Compound & Space group & Functional & Result \\
\hline
triclinic Sn$_2$CrKBr$_8$ & P-1, triclinic & r²SCAN+U+rVV10 & magnetisation 0.093 T \\
tetragonal FeNb$_4$Ge$_3$ & I4/mcm, tetragonal & DFT (r2SCAN) & magnetisation 0.26 T; spin polarisation at Fermi level -23 % \\